crystal	symmetry	system	functional	remark	result	expt.
hexagonal mercury zinc sulfide HgZnS2	P63mc	-	Stillinger-Weber (force field)	-	polycrystalline shear modulus in the Voigt-Reuss-Hill approximation 28.25 GPa; modulus of elasticity (Hill average) 76.45 GPa; elastic constant C11 130.2 GPa; elastic constant C12 67.43 GPa; elastic constant C13 63.92 GPa; elastic constant C33 130.1 GPa	-
rhombohedral Al1 As1 P1 Tl1	R3m	-	PET-OMAD-S (machine-learned potential)	-	polycrystalline shear modulus in the Voigt-Reuss-Hill approximation 29.17 GPa; modulus of elasticity (Hill average) 75.41 GPa; elastic constant C11 106.9 GPa; elastic constant C12 41.71 GPa; elastic constant C13 33.02 GPa; elastic constant C33 116.4 GPa	-
rhombohedral sodium tantalum niobium oxide Na2TaNbO6	R3	-	SevenNet-l3i5 (machine-learned potential)	-	polycrystalline shear modulus in the Voigt-Reuss-Hill approximation 51.71 GPa; modulus of elasticity (Hill average) 134.0 GPa; elastic constant C11 198.2 GPa; elastic constant C12 71.29 GPa; elastic constant C13 66.17 GPa; elastic constant C33 179.4 GPa	-
trigonal As1 Ga1 In2 P2	P3m1	-	BLYP	-	polycrystalline shear modulus in the Voigt-Reuss-Hill approximation 30.26 GPa; modulus of elasticity (Hill average) 74.85 GPa; elastic constant C11 90.61 GPa; elastic constant C12 27.28 GPa; elastic constant C13 21.77 GPa; elastic constant C33 103.9 GPa	-
tetragonal S4 Te1 Zn5	I-4m2	-	PET-OMat-S (machine-learned potential)	-	polycrystalline shear modulus in the Voigt-Reuss-Hill approximation 29.22 GPa; modulus of elasticity (Hill average) 75.72 GPa; elastic constant C11 111.0 GPa; elastic constant C12 25.77 GPa; elastic constant C13 49.49 GPa; elastic constant C33 84.70 GPa	-
tetragonal lead mercury telluride PbHgTe2	P4/mmm	-	r2SCAN+rVV10	-	polycrystalline shear modulus in the Voigt-Reuss-Hill approximation 17.40 GPa; modulus of elasticity (Hill average) 46.50 GPa; elastic constant C11 70.19 GPa; elastic constant C12 45.49 GPa; elastic constant C13 25.61 GPa; elastic constant C33 92.38 GPa	-
aluminum nitride	-	-	BLYP	-	polycrystalline shear modulus in the Voigt-Reuss-Hill approximation 127.2 GPa; modulus of elasticity (Hill average) 309.2 GPa; elastic constant C11 365.7 GPa; elastic constant C12 109.3 GPa; elastic constant C13 78.26 GPa	shear modulus = 130 GPa, Young's modulus = 308 GPa (298 K), C11 = 410 GPa, C12 = 149 GPa, C13 = 99 GPa (wurtzite, 298 K)
trigonal copper indium gallium oxide Cu2InGaO4	P-3m1	-	SevenNet-0 (machine-learned potential)	-	polycrystalline shear modulus in the Voigt-Reuss-Hill approximation 31.35 GPa; modulus of elasticity (Hill average) 87.43 GPa; elastic constant C11 165.8 GPa; elastic constant C12 93.89 GPa; elastic constant C13 107.7 GPa; elastic constant C33 380.6 GPa	-
2H-SiGe	-	-	DFT (PBEsol)	-	polycrystalline shear modulus in the Voigt-Reuss-Hill approximation 57.13 GPa; modulus of elasticity (Hill average) 138.9 GPa; energy relative to the Cm phase 16.27 meV per atom	-
orthorhombic Br1 Ca2 Cl5 Rb2	Cmmm	-	DFT (PBEsol)	-	polycrystalline shear modulus in the Voigt-Reuss-Hill approximation 11.93 GPa; modulus of elasticity (Hill average) 30.91 GPa; isotropic Poisson ratio (VRH) 0.296; polycrystalline longitudinal sound velocity 3.895 km s⁻¹; vt (polycrystal) 2.097 km s⁻¹	-
tetragonal gallium aluminum phosphide GaAlP2	P-4m2	using the GaAlAs2 cell parameters	MACE-MPA-0 (machine-learned potential)	-	polycrystalline shear modulus in the Voigt-Reuss-Hill approximation 39.69 GPa; modulus of elasticity (Hill average) 94.30 GPa; elastic constant C11 108.9 GPa; elastic constant C12 12.49 GPa; elastic constant C13 29.62 GPa; elastic constant C33 92.14 GPa	-
hexagonal C2 Mo1 Si1	P63mc	-	PET-MAD-S 1.6 (machine-learned potential)	-	polycrystalline shear modulus in the Voigt-Reuss-Hill approximation 97.30 GPa; modulus of elasticity (Hill average) 253.4 GPa; elastic constant C11 355.4 GPa; elastic constant C12 128.7 GPa; elastic constant C13 135.0 GPa; elastic constant C33 419.8 GPa	-
In4Sb3P	P-43m	-	DFT (PBEsol)	-	polycrystalline shear modulus in the Voigt-Reuss-Hill approximation 22.39 GPa; modulus of elasticity (Hill average) 58.04 GPa; elastic constant C11 68.32 GPa; elastic constant C12 37.01 GPa; elastic constant C44 28.46 GPa; isotropic Poisson ratio (VRH) 0.296	-
NaGe3	Pm-3m	-	DFT (PBEsol)	-	polycrystalline shear modulus in the Voigt-Reuss-Hill approximation 18.67 GPa; modulus of elasticity (Hill average) 50.40 GPa; elastic constant C11 77.66 GPa; elastic constant C12 45.15 GPa; elastic constant C44 20.48 GPa; polarization-averaged intraband plasma energy 9.636 eV	-
rhombohedral C1 Ge3	R3m	-	PET-OMat-S (machine-learned potential)	-	polycrystalline shear modulus in the Voigt-Reuss-Hill approximation 46.19 GPa; modulus of elasticity (Hill average) 116.6 GPa; elastic constant C11 131.3 GPa; elastic constant C12 44.11 GPa; elastic constant C13 53.40 GPa; elastic constant C33 181.4 GPa	-
cubic barium titanate	-	-	DFT (PBEsol)	-	polycrystalline shear modulus in the Voigt-Reuss-Hill approximation 116.4 GPa; modulus of elasticity (Hill average) 287.0 GPa; elastic constant C11 318.2 GPa; elastic constant C12 109.2 GPa; elastic constant C44 125.1 GPa	Young's modulus = 120 GPa (cubic, ceramic, above Tc), C11 = 214 GPa (cubic), C12 = 140 GPa (cubic), C44 = 108 GPa (cubic, single crystal, paraelectric phase); BaTiO3 (P4mm): shear modulus = 38 GPa (ceramic, 298 K, about 99% dense, ultrasonic)
RuCuAl2	P4mm	-	MACE-MPA-0 (machine-learned potential)	-	polycrystalline shear modulus in the Voigt-Reuss-Hill approximation 83.45 GPa; modulus of elasticity (Hill average) 211.7 GPa; elastic constant C11 267.2 GPa; elastic constant C12 100.8 GPa; elastic constant C13 103.4 GPa; elastic constant C33 224.2 GPa	-
tetragonal hafnium germanate	P4/nbm	-	MACE-MPA-0 (machine-learned potential)	-	polycrystalline shear modulus in the Voigt-Reuss-Hill approximation 79.01 GPa; modulus of elasticity (Hill average) 212.6 GPa; isotropic Poisson ratio (VRH) 0.346; polycrystalline longitudinal sound velocity 6.321 km s⁻¹; vt (polycrystal) 3.070 km s⁻¹; Debye temperature from elastic constants 470.5 K	-
InGa2Al2P5	Cm	-	GFN1-xTB (tight binding)	-	polycrystalline shear modulus in the Voigt-Reuss-Hill approximation 36.32 GPa; modulus of elasticity (Hill average) 93.07 GPa; isotropic Poisson ratio (VRH) 0.281; empirical Vickers hardness estimate 5.484 GPa; polycrystalline longitudinal sound velocity 5.917 km s⁻¹; vt (polycrystal) 3.264 km s⁻¹	-
rhombohedral C2 N2 V1 Zr3	R3m	-	PET-OMAD-S (machine-learned potential)	-	polycrystalline shear modulus in the Voigt-Reuss-Hill approximation 149.2 GPa; modulus of elasticity (Hill average) 370.1 GPa; elastic constant C11 423.6 GPa; elastic constant C12 126.7 GPa; elastic constant C13 161.3 GPa; elastic constant C33 396.6 GPa	-
monoclinic Ge1 Sn1 Te2	Pm	-	DFT (PBEsol)	doubtful	polycrystalline shear modulus in the Voigt-Reuss-Hill approximation 25.49 GPa; modulus of elasticity (Hill average) 62.05 GPa; isotropic Poisson ratio (VRH) 0.217; polycrystalline longitudinal sound velocity 3.328 km s⁻¹; vt (polycrystal) 2.000 km s⁻¹; Debye temperature from elastic constants 214.1 K	-
Ag3Bi	Pm-3m	-	PET-OMAD-S (machine-learned potential)	-	polycrystalline shear modulus in the Voigt-Reuss-Hill approximation 23.12 GPa; modulus of elasticity (Hill average) 63.41 GPa; elastic constant C11 109.2 GPa; elastic constant C12 68.65 GPa; elastic constant C44 25.23 GPa; isotropic Poisson ratio (VRH) 0.371	-
monoclinic hafnium zirconium nitride HfZr5N6	C2/m	-	MACE-MPA-0 (machine-learned potential)	-	polycrystalline shear modulus in the Voigt-Reuss-Hill approximation 128.3 GPa; modulus of elasticity (Hill average) 329.5 GPa	-
rhombohedral C5 Si4 Sn1	R3m	-	PET-OMat-S (machine-learned potential)	-	polycrystalline shear modulus in the Voigt-Reuss-Hill approximation 150.7 GPa; modulus of elasticity (Hill average) 352.6 GPa; elastic constant C11 382.2 GPa; elastic constant C12 80.86 GPa; elastic constant C13 53.28 GPa; elastic constant C33 467.3 GPa	-
tetragonal barium hafnium lead oxide Ba2HfPbO6	P4/mmm	-	DFT (PBE)	-	polycrystalline shear modulus in the Voigt-Reuss-Hill approximation 78.41 GPa; modulus of elasticity (Hill average) 195.2 GPa; elastic constant C11 251.9 GPa; elastic constant C12 68.09 GPa; elastic constant C13 67.08 GPa	-
cubic H3 Mg3 N1	Pm-3m	-	PET-OMat-S (machine-learned potential)	-	polycrystalline shear modulus in the Voigt-Reuss-Hill approximation 66.32 GPa; modulus of elasticity (Hill average) 156.0 GPa; elastic constant C11 162.5 GPa; elastic constant C12 39.25 GPa; elastic constant C44 69.64 GPa	-
orthorhombic Se2 Te1 Zn3	Imm2	-	Stillinger-Weber (force field)	-	polycrystalline shear modulus in the Voigt-Reuss-Hill approximation 33.11 GPa; modulus of elasticity (Hill average) 86.54 GPa; isotropic Poisson ratio (VRH) 0.307; polycrystalline longitudinal sound velocity 4.695 km s⁻¹; vt (polycrystal) 2.479 km s⁻¹; Debye temperature from elastic constants 283.2 K	-
cubic zinc cadmium gallium oxide ZnCdGa4O8	F-43m	-	MACE-MPA-0 (machine-learned potential)	-	polycrystalline shear modulus in the Voigt-Reuss-Hill approximation 60.18 GPa; modulus of elasticity (Hill average) 160.2 GPa; elastic constant C11 203.8 GPa; elastic constant C12 135.1 GPa; elastic constant C44 87.60 GPa; isotropic Poisson ratio (VRH) 0.331	-
tetragonal Ba1 Ge3 O9 Sr2	P4/mmm	-	MACE-MPA-0 (machine-learned potential)	-	polycrystalline shear modulus in the Voigt-Reuss-Hill approximation 112.4 GPa; modulus of elasticity (Hill average) 273.3 GPa; elastic constant C11 265.9 GPa; elastic constant C12 111.6 GPa; elastic constant C13 107.5 GPa; elastic constant C33 258.1 GPa	-
rhombohedral hafnium niobium nitride Hf3Nb2N5	R-3m	-	PET-OMat-S (machine-learned potential)	-	polycrystalline shear modulus in the Voigt-Reuss-Hill approximation 122.2 GPa; modulus of elasticity (Hill average) 317.3 GPa; elastic constant C11 418.0 GPa; elastic constant C12 164.1 GPa; elastic constant C13 208.1 GPa; elastic constant C33 364.1 GPa	-
rhombohedral Pd-Co compound PdCo3	R-3m	-	PET-OMat-S (machine-learned potential)	-	polycrystalline shear modulus in the Voigt-Reuss-Hill approximation 88.11 GPa; modulus of elasticity (Hill average) 228.1 GPa; elastic constant C11 334.6 GPa; elastic constant C12 134.3 GPa; elastic constant C13 96.03 GPa; elastic constant C33 341.7 GPa	-
rhombohedral gallium aluminum arsenide Ga4Al3As7	R3m	-	PET-OMat-S (machine-learned potential)	-	polycrystalline shear modulus in the Voigt-Reuss-Hill approximation 39.16 GPa; modulus of elasticity (Hill average) 97.20 GPa; isotropic Poisson ratio (VRH) 0.241; empirical Vickers hardness estimate 5.914 GPa; polycrystalline longitudinal sound velocity 5.091 km s⁻¹; vt (polycrystal) 2.974 km s⁻¹	-